Simulation summary

According to r²SCAN, Y$_{2}$ZnAl$_{2}$ in P4/mbm has a cell volume per atom of 22.2 Å³/atom. At the r2SCAN+rVV10 level, Rb2ReI2Br4 in I4/m shows an antiferromagnetic ordering temperature of 34 K, a T$_{ord}$ (mean field) of 50 K, a Weiss temperature of -89 K, a spin wave (SW) bandwidth W$_{SW}$ of 12 meV, a spin-wave velocity v$_{sw}$ (maximum) of 9.9 km/s and a lowest magnon propagation speed of 4.5 km/s. At the HSE level, NaYbS$_{2}$ in R$\bar{3}$m shows a calculated smallest valence-to-conduction band separation at the same k-point of 2.24 eV. At the r2SCAN+rVV10 level, Ba$_{2}$ZnTeSe$_{5}$ in Cmc2$_{1}$ shows an average Ba Bader charge of 1.45 e, an average Zn Bader charge of 0.78 e, an average Te Bader charge of 0.92 e and an average Se Bader charge of -0.92 e. According to r2SCAN+U+rVV10, Cs$_{3}$KCr$_{2}$Br$_{9}$ in P$\bar{3}$m1 has a Cs 5p orbital occupancy per atom of 6.0, a DOS-weighted average of E − E$_{VBM}$ over occupied Cs 5p states of -7.97 eV, a K 3p orbital occupancy per atom of 6.0, a DOS-weighted average of E − E$_{VBM}$ over occupied K 3p states of -13.28 eV, a Cr 3d orbital occupancy per atom of 4.6 and a DOS-weighted average of E − E$_{VBM}$ over occupied Cr 3d states of -2.88 eV. At the r²SCAN level, EuAuAs in P6$_{3}$/mmc shows an absorptive part of the interband relative permittivity at 3 eV of 12 and an absorptive part of the interband relative permittivity at 5 eV of 7.9. At the r2SCAN+rVV10 level, Y₄AuTe₂S in P2/m, No. 10 shows an average Y Bader charge of 1.73 e, an average Au Bader charge of -2.34 e, an average Te Bader charge of -1.46 e and an average S Bader charge of -1.67 e. At the r²SCAN level, K2NbSi6O15 in P-1 shows a cell volume per atom of 13.7 Å³/atom. According to r²SCAN, Zr2Al3 in Fdd2 has a Zr 4d orbital occupancy per atom of 3.2, a mean energy of the filled zirconium 4d states measured from the Fermi level of -1.48 eV, an Al 3p orbital occupancy per atom of 2.2 and a mean energy of the filled aluminum 3p states measured from the Fermi level of -2.78 eV. According to r2SCAN+rVV10, C$_{11}$H$_{16}$N$_{2}$O$_{6}$Zn in P1 has a formation energy from the elements of -0.49 eV per atom. According to r2SCAN+U, Rb$_{2}$CeInBr$_{6}$ in P2$_{1}$/c has a Rb 4p orbital occupancy per atom of 6.0, a DOS-weighted average of E − E$_{VBM}$ over occupied Rb 4p states of -10.43 eV, a Ce 5d orbital occupancy per atom of 1.6, a Ce 4f orbital occupancy per atom of 1.2, a DOS-weighted average of E − E$_{VBM}$ over occupied Ce 4f states of -0.13 eV and an In 5s orbital occupancy per atom of 1.9. According to r2SCAN+U+rVV10, Fr$_{2}$MoOCl$_{5}$ in I4mm has an antiferromagnetic ordering temperature of 2.7 K, a T$_{ord}$ (mean field) of 6.4 K, a Weiss temperature of -6.8 K, a spin wave (SW) bandwidth W$_{SW}$ of 3.4 meV and a spin-wave velocity v$_{sw}$ (maximum) of 2.6 km/s. At the r2SCAN+rVV10 level, BeSnSb2 in I-42d shows a beryllium electric field gradient (V$_{zz}$) of -0.043 ×10²¹ V/m², an electric field gradient asymmetry η at the beryllium nucleus of 0.00, a magnitude of the Be quadrupole coupling constant of 0.055 MHz, a highest ν$_{NQR}$(Be) of 0.027 MHz, a tin electric field gradient (V$_{zz}$) of 0.90 ×10²¹ V/m² and an electric field gradient asymmetry η at the tin nucleus of 0.00. According to r²SCAN, Sc$_{2}$RhAu$_{6}$ in C2/m has a formation energy from the elements of -0.60 eV per atom. At the r2SCAN+rVV10 level, HTeSe$_{2}$ in C2/m shows an absorption cross section per unit volume of a small sphere in water from 400 to 700 nm of 24 μm²/μm³ and an absorption cross section per unit volume of a small sphere in water from 700 to 1350 nm of 2.1 μm²/μm³. At the r²SCAN level, Ni$_{6}$SiAs in P4/mmm shows a silicon electric field gradient (V$_{zz}$) of -0.56 ×10²¹ V/m², an electric field gradient asymmetry η at the silicon nucleus of 0.00, an arsenic electric field gradient (V$_{zz}$) of 2.71 ×10²¹ V/m², an electric field gradient asymmetry η at the arsenic nucleus of 0.00, a magnitude of the As quadrupole coupling constant of 20.4 MHz and a highest ν$_{NQR}$(As) of 10.2 MHz. According to r²SCAN, Cu5Si2S7 in C2 has a worst-axis resistivity scaling figure of merit ρ$_{0}$ × λ of 67.3 ×10⁻¹⁶ Ω m². According to HSE, LiAc2NbO6 in P21/c has a calculated smallest valence-to-conduction band separation at the same k-point of 5.13 eV, a calculated SOC-corrected band gap of 5.02 eV and a calculated direct band gap with SOC of 5.07 eV. According to r2SCAN+rVV10, Rb$_{2}$MnSiS$_{4}$ in Fddd has a magnitude of the S quadrupole coupling constant of 16.0 MHz and a highest ν$_{NQR}$(S) of 8.35 MHz. According to r²SCAN, NbW$_{4}$Si$_{10}$ in I4/mmm has a cell volume per atom of 13.6 Å³/atom. At the r²SCAN level, KLi$_{4}$Ag$_{3}$F$_{12}$ in Im$\bar{3}$ shows an absorptive part of the interband relative permittivity at 0.5 eV of 0.00, an absorptive part of the interband relative permittivity at 0.75 eV of 0.00, an absorptive part of the interband relative permittivity at 1 eV of 0.00, an absorptive part of the interband relative permittivity at 1.25 eV of 0.17, an absorptive part of the interband relative permittivity at 1.5 eV of 0.05 and an absorptive part of the interband relative permittivity at 2 eV of 0.50. According to r²SCAN, Ni$_{3}$Pt$_{2}$Si$_{2}$ in C2/m has a cell volume per atom of 12.3 Å³/atom. According to r²SCAN, recoil-free γ-ray resonance absorption by neptunium-237 in Na$_{4}$Y$_{3}$NpS$_{8}$ in R$\bar{3}$m has an isomer shift (IS) at the Np site relative to NpAl$_{2}$ of 20 mm/s. At the r²SCAN level, LiScPaS$_{4}$ in Imma shows a Sc 3d orbital occupancy per atom of 1.5, a Pa 6d orbital occupancy per atom of 2.3, a Pa 5f orbital occupancy per atom of 1.8, a DOS-weighted average of E − E$_{VBM}$ over occupied Pa 5f states of -1.43 eV, a S 3p orbital occupancy per atom of 4.7 and a DOS-weighted average of E − E$_{VBM}$ over occupied S 3p states of -3.73 eV. According to r²SCAN, Sr$_{3}$Mg$_{4}$Sn$_{4}$ in Immm has a nearest-neighbour bond length d(Mg–Sn) of 2.92 Å and a nearest-neighbour bond length d(Sr–Sn) of 3.46 Å. At the r²SCAN level, SrAuScS$_{3}$ in Pnma shows a conduction-band density-of-states effective mass of 0.75 m_e, an effective DOS N$_{c}$ (T = 300 K) of 1.6e+19 per cm³, a spacing of the two lowest CBs of 0.27 eV, a m$_{h}$ of 1.0 m_e, a m$_{dh}$* of 1.6 m_e and a valence-band effective DOS at 300 K of 5e+19 per cm³. At the r²SCAN level, BaNiPtIn$_{2}$ in P4/nmm shows a DOS(E$_{F}$) (with SOC) of 0.58 per eV per atom. According to r²SCAN, MgTi$_{2}$Pt$_{9}$ in P4/mmm has a bulk modulus K of 239 GPa. According to r2SCAN+rVV10, CsZnCl3 in C2/m has a nearest-neighbour bond length d(Zn–Cl) of 2.21 Å and a nearest-neighbour bond length d(Cs–Cl) of 3.47 Å. At the r²SCAN level, SrEuAg₂S₂F₂ in P4mm shows a real part of the dielectric function at 633 nm of 5.6 and an absorptive part ε$_{2}$ of the complex permittivity for 633 nm light of 0.66. At the r²SCAN level, La$_{3}$YSn$_{2}$ in Ibam shows a Sn 5s orbital occupancy per atom of 1.4, a mean energy of the filled tin 5s states measured from the Fermi level of -7.10 eV, a Sn 5p orbital occupancy per atom of 3.1 and a mean energy of the filled tin 5p states measured from the Fermi level of -1.75 eV. According to r²SCAN, CaYIrGe$_{2}$ in C2/m has an absorptive part of the interband relative permittivity at 0.5 eV of 36, an absorptive part of the interband relative permittivity at 0.75 eV of 25, an absorptive part of the interband relative permittivity at 1 eV of 17, an absorptive part of the interband relative permittivity at 1.25 eV of 12, an absorptive part of the interband relative permittivity at 1.5 eV of 13 and an absorptive part of the interband relative permittivity at 2 eV of 14.